Q: What does r2SCAN give for neutral interstitial O in Hf3Pd4 in R-3 (28-atom simulation cell, Hf-rich chemical potentials) (remark: doubtful)?
A: The formation enthalpy is -3.36 eV.

Task: estimate the r²SCAN+rVV10 result for a neutral Fe vacancy (next to 4 Fe and 6 Ga) in ScFe5Ga7 in Cm (26-atom supercell, referenced to the pure elements) (remark: doubtful: it includes the strain energy of another functional's geometry).
Answer: formation enthalpy 1.80 eV

Task: estimate the AM05 result for a neutral Au vacancy (next to 11 Au, 1 Ba and 1 Zn) in BaAu11Zn in P-1 (26-atom supercell, referenced to the pure elements) (remark: doubtful: it includes the strain energy of another functional's geometry).
Answer: formation enthalpy 1.08 eV

Q: What does PET-MAD-S 1.6 (machine-learned potential) give for a neutral Sb vacancy in Au4InBiSb2 in I4/mmm (32-atom supercell, referenced to the pure elements)?
A: The formation enthalpy is 0.30 eV.